crystal & space group & functional & result \\
\hline
BaRhSb2 & Cmcm & r²SCAN+rVV10 & Sb 5p orbital occupancy per atom 3.7; occupied Sb 5p band centre relative to E$_{F}$ -3.01 eV \\
rhombohedral Yb$_{2}$PI & #166 & r²SCAN+rVV10 & Yb 5d orbital occupancy per atom 1.7; Yb 4f orbital occupancy per atom 13.8; occupied Yb 4f band centre relative to E$_{F}$ -0.20 eV; P 3p orbital occupancy per atom 3.9; occupied P 3p band centre relative to E$_{F}$ -2.83 eV; I 5p orbital occupancy per atom 5.1 \\
orthorhombic silver indium tin sulfide AgInSnS$_{4}$ & #74 & r²SCAN & Ag 4d orbital occupancy per atom 9.8; Ag 4d-band center vs. VBM (occupied states) -2.79 eV; In 5s orbital occupancy per atom 0.9; In 5s-band center vs. VBM (occupied states) -6.04 eV; In 5p orbital occupancy per atom 1.5; Sn 5s orbital occupancy per atom 1.2 \\
tetragonal Fe$_{2}$CuGa intermetallic & #123 & r²SCAN & Ga 4p orbital occupancy per atom 2.7; occupied Ga 4p band centre relative to E$_{F}$ -4.04 eV \\
monoclinic rubidium cadmium manganese bromide RbCdMnBr$_{5}$ & #15 & r²SCAN+U+rVV10 & Rb 4p orbital occupancy per atom 6.0; Rb 4p-band center vs. VBM (occupied states) -9.12 eV; Cd 4d orbital occupancy per atom 10; Cd 4d-band center vs. VBM (occupied states) -7.19 eV; Mn 3d orbital occupancy per atom 5.2; Mn 3d-band center vs. VBM (occupied states) -2.78 eV \\
BaLa2Cr2TiO9 & Cmmm & r²SCAN+U & Cr 3d orbital occupancy per atom 4.1; Cr 3d-band center vs. VBM (occupied states) -2.38 eV; Ti 3d orbital occupancy per atom 1.9; Ti 3d-band center vs. VBM (occupied states) -4.28 eV; O 2p orbital occupancy per atom 5.0; O 2p-band center vs. VBM (occupied states) -3.22 eV \\
orthorhombic Sc$_{2}$HfRh$_{3}$ intermetallic & #65 & r²SCAN & Sc 3d orbital occupancy per atom 1.7; occupied Sc 3d band centre relative to E$_{F}$ -2.90 eV; Hf 5d orbital occupancy per atom 2.9; occupied Hf 5d band centre relative to E$_{F}$ -3.39 eV; Rh 4d orbital occupancy per atom 8.4; occupied Rh 4d band centre relative to E$_{F}$ -3.24 eV \\
VFe2 & I4/mmm & r²SCAN & V 3d orbital occupancy per atom 4.0; occupied V 3d band centre relative to E$_{F}$ -2.20 eV; Fe 3d orbital occupancy per atom 6.7; occupied Fe 3d band centre relative to E$_{F}$ -2.75 eV \\
tetragonal potassium copper oxide KCuO & #139 & r²SCAN & K 3p orbital occupancy per atom 6.0; K 3p-band center vs. VBM (occupied states) -13.71 eV; Cu 3d orbital occupancy per atom 9.6; Cu 3d-band center vs. VBM (occupied states) -1.80 eV; O 2p orbital occupancy per atom 5.2; O 2p-band center vs. VBM (occupied states) -3.42 eV \\
monoclinic calcium yttrium magnesium sulfide Ca$_{2}$YMgS$_{4}$ & #10 & r²SCAN & Y 4d orbital occupancy per atom 2.1; S 3p orbital occupancy per atom 5.2; occupied S 3p band centre relative to E$_{F}$ -5.09 eV \\
triclinic lithium thallium silver fluoride LiTl$_{2}$AgF$_{8}$ & #2 & r²SCAN & Tl 6s orbital occupancy per atom 0.7; Tl 6s-band center vs. VBM (occupied states) -7.16 eV; Tl 6p orbital occupancy per atom 0.5; Tl 6p-band center vs. VBM (occupied states) -5.14 eV; Ag 4d orbital occupancy per atom 9.9; Ag 4d-band center vs. VBM (occupied states) -0.81 eV \\
monoclinic TaV$_{5}$Ga$_{6}$ intermetallic & #10 & r²SCAN & Ga 4p orbital occupancy per atom 2.4; occupied Ga 4p band centre relative to E$_{F}$ -4.08 eV \\
tetragonal strontium molybdenum manganese phosphide SrMoMnP$_{2}$ & #119 & r²SCAN & Mo 4d orbital occupancy per atom 5.6; occupied Mo 4d band centre relative to E$_{F}$ -2.67 eV; Mn 3d orbital occupancy per atom 5.7; occupied Mn 3d band centre relative to E$_{F}$ -2.84 eV; P 3p orbital occupancy per atom 4.0; occupied P 3p band centre relative to E$_{F}$ -3.95 eV \\
rhombohedral ordered HgSe$_{0.8}$S$_{0.2}$ & #160 & r²SCAN+rVV10 & Hg 5d orbital occupancy per atom 10; occupied Hg 5d band centre relative to E$_{F}$ -6.69 eV; Se 4p orbital occupancy per atom 5.0; occupied Se 4p band centre relative to E$_{F}$ -2.63 eV; S 3p orbital occupancy per atom 5.0; occupied S 3p band centre relative to E$_{F}$ -2.98 eV \\
orthorhombic Ni$_{2}$CuAl intermetallic & #65 & r²SCAN & Ni 3d orbital occupancy per atom 9.0; occupied Ni 3d band centre relative to E$_{F}$ -2.02 eV; Cu 3d orbital occupancy per atom 9.7; occupied Cu 3d band centre relative to E$_{F}$ -3.10 eV; Al 3p orbital occupancy per atom 2.5; occupied Al 3p band centre relative to E$_{F}$ -4.45 eV \\
orthorhombic barium platinum germanide Ba$_{4}$Pt$_{3}$Ge & #25 & r²SCAN & Ge 4p orbital occupancy per atom 3.7; occupied Ge 4p band centre relative to E$_{F}$ -1.92 eV \\